Computed values

* rhombohedral Co2PCl (#160), under 1 GPa pressure: rev-vdW-DF2 unit-cell parameter a 3.410 Å, unit-cell edge length c 19.20 Å, volumetric mass density 4.748 g/cm^3, mean nearest-neighbor separation 2.198 Å, minimum first-shell distance around Cl 2.329 Å, d_max from Cl to its first coordination shell 2.329 Å
* Hf2PtS5Se, atomically thin sheet, +1% in-plane uniaxial strain perpendicular to the shortest lattice vector: PBE unit-cell parameter a 3.642 Å, unit cell dimension b 18.44 Å, mean nearest-neighbor separation 2.487 Å, vertical distance between the top and bottom atoms 3.175 Å, minimum first-shell distance around Pt 2.423 Å, d_max from Pt to its first coordination shell 2.553 Å
* orthorhombic Ag5CuSn2 (#25), under uniaxial strain of -1.2% in the [100] direction: PBE unit-cell parameter a 4.727 Å, unit cell dimension b 5.948 Å, unit-cell edge length c 5.305 Å, volumetric mass density 9.356 g/cm^3, mean nearest-neighbor separation 2.913 Å, minimum first-shell distance around Sn 2.909 Å
* orthorhombic Ca2Mg2HfScGe4 (#38), +0.8% (001) biaxial strain: PBEsol unit-cell parameter a 4.129 Å, unit cell dimension b 10.33 Å, unit-cell edge length c 9.758 Å, volumetric mass density 5.128 g/cm^3, mean nearest-neighbor separation 2.721 Å, minimum first-shell distance around Ge 2.458 Å
* orthorhombic PdNiGeSi (#26): LDA unit-cell parameter a 3.416 Å, unit cell dimension b 5.906 Å, unit-cell edge length c 5.379 Å, volumetric mass density 8.135 g/cm^3, mean nearest-neighbor separation 2.335 Å, minimum first-shell distance around Si 2.318 Å
* EuZn2CSe (P3m1), -3% biaxial strain in the (0001) plane: PBE unit-cell parameter a 3.747 Å, unit-cell edge length c 7.215 Å, volumetric mass density 7.074 g/cm^3, mean nearest-neighbor separation 2.316 Å, minimum first-shell distance around Zn 2.076 Å, d_max from Zn to its first coordination shell 2.200 Å
* Tm4NiGa6Sn6 (Im-3m): PBE unit-cell parameter a 9.061 Å
* orthorhombic BiPO4 (#63), +2.25% (010) biaxial strain: PBEsol unit-cell parameter a 7.152 Å, unit cell dimension b 6.273 Å, unit-cell edge length c 7.347 Å, volumetric mass density 6.125 g/cm^3, mean nearest-neighbor separation 1.686 Å, minimum first-shell distance around Bi 2.367 Å [measured: unstrained BiPO4 (P21/m): density = 6.323 g/cm³]